crystal; system; functional; remark; result
α-cristobalite SiO2(101) with 4.9 single silanols per nm²; "surface O atom (bonded to Si, and to Hf of the adsorbate; 0.3 Å below the adsorbate-free surface's top heavy atom) beside the adsorbed product of the step O-HfCl3* + O → O-HfOCl2* + Cl (earlier: HfCl4 binds at O-H and loses Cl as HCl), coverage 0.61 per nm²"; r2SCAN+rVV10; the product may have lower forms; "d(O–Si) 1.62 Å; surface–adsorbate O–Hf bond length 1.92 Å"
sinoite (disilicon dinitride oxide); O_N center, charge state -1, C1 symmetry; PBEsol at r2SCAN's lattice; -; shortest O–Si bond length at the defect 1.597 Å